{"formula": "Ti-doped Pbcn HfO2 (6.25 cat.% Ti)", "case": "clamped to the polar phase's (111) plane at +1% biaxial strain, in its own lowest orientation, one quasi-random Hf30Ti2O64 cell", "xc": "r²SCAN", "remark": "not checked against measurements", "smallest pseudocubic lattice constant [Å]": 4.973, "intermediate pseudocubic lattice parameter [Å]": 5.151, "longest pseudocubic lattice parameter [Å]": 5.523}
{"formula": "Cu(100) (clean surface)", "case": "ordered monolayer of the phosphonic acid C2H7O3P (R-PO(OH)2 → RPO3H* + ½ H2, R = ethyl), 3.94 molecules per nm², 1 per cell", "xc": "rev-vdW-DF2", "remark": "this kind of calculation missed its lab check", "coating thickness t (highest atom of the surface before coating to highest atom of the monolayer, H ignored) [Å]": 4.8}